compound, case, functional, remark, result
a shorted capacitor of polar (Pca21) Hf0.5Zr0.5O2 (001) between Ti-ended TiN(111) electrodes, "8 cation planes thick, ordered alloy, rock-salt TiN strained to fit the film, abrupt single-domain model, polarization counted from cubic fluorite, with Hf in place of all the outermost cations at its top interface, polarized toward the top interface, at the interface that the polarization points away from", r2SCAN+rVV10, not checked against measurements, vertical distance between the outermost film cations and the electrode's surface plane 2.78 angstrom; buckling Δz of the first electrode plane 0.17 angstrom; QTAIM charge per unit area on the closer half of the electrode 6.16 e/nm²; mean QTAIM charge of the outermost O atoms in the film -1.40 e; maximum vertical offset Δz of the film's O from its outermost cations (positive toward the electrode) 1.68 angstrom
gaseous NClBr, name: bromochloronitrogen, G0W0@ωB97X-D3(BJ)//ωB97X-D3(BJ), not checked against measurements, "electron binding energy of occupied level 1, numbered downward from the highest with degenerate levels taken together 10.2 eV; electron binding energy of occupied level 2, numbered downward from the highest with degenerate levels taken together 10.9 eV; electron binding energy of occupied level 3, numbered downward from the highest with degenerate levels taken together 11.2 eV; electron binding energy of occupied level 4, numbered downward from the highest with degenerate levels taken together 11.5 eV; electron binding energy of occupied level 5, numbered downward from the highest with degenerate levels taken together 11.6 eV; electron binding energy of occupied level 6, numbered downward from the highest with degenerate levels taken together 11.6 eV"
a-InGaZnO (In:Ga:Zn = 2:3:1), "In atom (neighbours O at 2.11, 2.13, 2.14, 2.18 and 2.23 Å; nearest metal Ga at 2.95 Å; 4.95 Å from the defect) at an O vacancy with one H 2.3 Å away (charge 0; as H on metal; the missing O was bonded to 2 Ga and 1 Zn; the metals nearest to the vacant site are Ga at 1.6 Å, Zn at 2.6 Å, Ga at 2.9 Å, Zn at 3.4 Å and Ga at 3.4 Å)", LAK on r2SCAN geometries, not checked against measurements; a learned potential made the glass; the isotropic part lacks core polarization; this form is never the stable one in HSE06, isotropic ¹¹⁵In HFCC 247 MHz; principal hyperfine parameter Aii of ¹¹⁵In (smallest in magnitude) 242 MHz; principal ¹¹⁵In hyperfine coupling constant of intermediate magnitude 242 MHz; ¹¹⁵In HFCC (largest-magnitude principal component) 257 MHz
O interstitial at the SiO2/Si0.75Ge0.25(001) interface (Si0.75Ge0.25 strained to Si), "2.4 Å into the amorphous SiO2 from interface 1, bonded to 2 Si at charge 0, bonded to 2 Si at charge -2", HSE06 hybrid DFT, one site in one model; the defect moves or rebonds away from this site; its depth differs with its charge, "net spin magnetic moment in charge state -1 1 Bohr magnetons; d_min of the O atom (bond to Si, q = -1) 1.579 angstrom; IAO charge on the oxygen atom (q = -1) -0.90 e; largest Hirshfeld-projected spin on any one atom, an O atom, charge state -1 0.81 Bohr magnetons"
the aqueous half-reaction [GeF(OH)3(H2O)] + 2 H⁺ + 2 e⁻ ⇌ [GeF(OH)(H2O)2] + H2O, -, PBE0-D3(BJ)/SMD//B3LYP-D4 with no outer waters, the same calculation in ωB97M-V/SMD missed its lab check; the method's mean absolute error on like measurements is 0.38 V, standard reduction potential vs. SHE -0.22 V
the gas-phase oxidative addition CoH(PF3)3 + CH3CH2I → CoH(C2H5)I(PF3)3, -, ωB97M-V//ωB97X-D3(BJ), "this method missed its lab check on transition metals' reaction enthalpies; a species has a lower, rearranged form; the path may end in a higher isomer of the product; a species is a high-lying singlet, not what would really form", ΔHr(T = 298 K) -115.1 kJ/mol; reaction Gibbs energy ΔrG at 100 °C and 1 bar -35.4 kJ/mol; reaction Gibbs energy ΔrG at 200 °C and 1 bar -13.9 kJ/mol; reaction Gibbs energy ΔrG at 300 °C and 1 bar 7.5 kJ/mol; reaction Gibbs energy ΔrG at 400 °C and 1 bar 28.7 kJ/mol
activated complex for nitrogen diffusion into the (100) face of molybdenum, "the most weakly bound atom of an adsorbed layer of 10.1 N atoms/nm² (8 per cell), with the others left on the surface, between its most stable site up to 2.15 Å deep and that 2.15 to 4.3 Å deep", rev-vdW-DF2, -, height of N relative to the top atomic plane of the clean surface -2.66 angstrom; N–Mo nearest-neighbour distance 1.95 angstrom; distance between N and its nearest N neighbour in the adsorbed layer 3.52 angstrom; partial charge on N from Bader analysis -1.34 e
F-terminated Si0.5Ge0.5(100)-(2×1) with one F per dimer atom, "etch step (*Ge)(*Si)GeF2 + HF(g) → (*Ge)GeF3 + *SiH (HF breaking the Ge-Si back bond; once the site has reacted with 1 F2), at the Ge that starts bonded to F at 1.72, F at 1.78, Si at 2.40 and Ge at 2.43 Å, whose 2.40 Å bond breaks, 1.22 nm² cell", HSE06-D3(BJ)//r2SCAN+rVV10 with a ωB97M-V cluster correction, r2SCAN+rVV10 missed its lab check on barriers; one random arrangement of the alloy, activation barrier relative to the adsorbed reactants 2.24 eV; transition-state energy relative to the separated reactants 1.77 eV; reverse activation energy 1.98 eV